DFT results

orthorhombic Li2VAlO4 in Pmmn, (100)-oriented surface, d_slab = 4.0 Å by r²SCAN+D3(BJ)-ATM (remark: doubtful: it includes the strain energy of another functional's geometry) -> surface energy σ 0.85 J/m²
orthorhombic WSiGe in Cmmm, (010)-oriented surface, d_slab = 15.9 Å by r2SCAN -> WF 4.39 eV
orthorhombic SnSi2Ge3 in Imm2, (010)-oriented surface, 18.2 Å film with H-terminated surfaces by PBE0@PBE -> E_vac − E_VBM 4.81 eV
Fe2AsI in P4mm, sheet, 1 layer by rev-vdW-DF2 -> cleavage energy 0.58 J/m²